| Crystal | Space group | Functional | Result | expt. |
|---|---|---|---|---|
| Ni2Zn3Ge | Fd-3m | r2SCAN+rVV10 | net magnetization 0.0 μB/atom | - |
| Zn2VO4 | Imma | HSE | theoretical smallest direct band-gap energy Eg,dir 2.99 eV; crystallographic density Dx 5.50 g/cm^3; ΔE vs. competing phases 55 meV/atom | Zn2VO4 (Fd-3m): density = 5200 kg/m³ |